{"formula": "clean InP(001)-(2×4) mixed-dimer reconstruction", "case": "reaction H2Se(g) → SeH* + H* (dissociative adsorption; SeH goes to the In atom and H to the P atom) at the two atoms of one dimer (bare In and bare P), 2.77 nm² cell", "xc": "r2SCAN+rVV10", "change in the supercell dipole moment along the outward surface normal from the pre-reaction surface to the TS [e Å]": 0.05, "Δμ_z (outward), adsorbed-product state minus pre-step surface [e Å]": -0.38}
{"formula": "perovskite BaZrO3 with 1 Ta for Zr and 1 N for O in 8 formula units", "case": "lowest arrangement found, stress-free, space group P4, pseudocubic axes a ≤ b ≤ c, single domain at 0 K and fixed strain", "xc": "r2SCAN+rVV10 with PBEsol's Born charges and ε∞", "remark": "not checked against measurements; its symmetry isn't settled", "b-axis relative permittivity between −1 and +1 MV/cm": 54.1, "P(1 MV/cm) − P(0) along b [μC cm⁻²]": 4.70, "dielectric energy density at an applied field of 1 MV/cm in the b direction [J/cm³]": 2.34}
{"formula": "indium gallium oxide (amorphous, 1 In per 5 Ga)", "case": "O atom (neighbours Ga at 1.88 Å (which has 4 O), Ga at 1.88 Å (4 O), Ga at 1.94 Å (4 O)), defect-free, quenched sample 5", "xc": "r2SCAN", "remark": "not checked against measurements; a learned potential made the glass", "initial-state ΔBE(O 1s) vs. the O mean in the defect-free film [eV]": 0.52}
{"formula": "product-side complex along the gas-phase abstraction path from InCl3 + GeH3 to InCl2 + GeH3Cl", "case": "doublet", "xc": "ωB97X-D3(BJ)", "entropy minus the summed entropies of the isolated reactants, all at 1 bar and 298 K [J/(mol K)]": -130.7, "Hirshfeld charge of the first reactant fragment [e]": -0.26, "total spin population on the atoms of the first reactant": 0.99}
{"formula": "Mn_3 cluster on TiN(111) with O at 100% of the next-layer N sites", "case": "unreacted with the surface", "xc": "r2SCAN+rVV10", "remark": "this method missed its lab check; an idealized termination", "E(heaped or upright) − E(flat-lying) [eV]": 0.80}
{"formula": "gallium zinc oxide (amorphous, 1 Ga per 2 Zn)", "case": "O atom (neighbours Ga at 1.87 Å (which has 4 O), Zn at 1.90 Å (4 O), Zn at 2.03 Å (4 O); 3.64 Å from the defect) at an O vacancy (charge 0; the missing O was bonded to 1 Ga and 2 Zn; nearest metals Zn at 1.3 Å, Ga at 1.6 Å, Zn at 2.2 Å, Zn at 3.4 Å and Ga at 3.4 Å)", "xc": "LAK on r2SCAN geometries", "remark": "such values missed their lab check; a learned potential made the glass", "electric quadrupole coupling constant C_Q of the O-17 nucleus [MHz]": 4.14, "η (EFG)": 0.50}
{"formula": "diamond-cubic Ge", "sg": "Fd-3m", "case": "Cu on Ge's site, at the measured lattice, charge -1, spin 1, about C3v symmetry, nucleus: Ge with 4 Ge at 2.45 to 2.46 Å, 8.0 Å from the atom with the most spin, mean of 6 alike", "xc": "DD-PBE0 on HSE06 geometries", "remark": "the ground state is unsure; probably depends on the cell's size; sensitive to the k-mesh", "spin-up minus spin-down electron count in the atom's Voronoi cell [electrons]": 0.016}
{"formula": "indium gallium oxide (amorphous, 1 In per 2 Ga)", "case": "In atom (neighbours O at 2.10, 2.14, 2.16, 2.43 and 2.44 Å; nearest metal Ga at 2.90 Å; 3.36 Å from the defect) with the most spin in its sphere at an O vacancy holding one H (charge 0; as H on metal; the missing O was bonded to 1 In and 2 Ga; nearest metals Ga at 1.7 Å, Ga at 1.9 Å, Ga at 3.0 Å, Ga at 3.2 Å and In at 3.3 Å)", "xc": "r2SCAN", "remark": "not checked against measurements; a learned potential made the glass; it may ionize in a larger cell; this method's Ga and In couplings were 30 to 70% too small in two measured radicals; the isotropic part lacks core polarization; this form is never the stable one in HSE06", "¹¹⁵In isotropic hyperfine coupling constant [MHz]": 2703, "principal value of A(¹¹⁵In) with the smallest magnitude [MHz]": 2649, "¹¹⁵In HFCC (intermediate-magnitude principal component) [MHz]": 2656, "¹¹⁵In hyperfine interaction along the principal axis of strongest coupling [MHz]": 2805}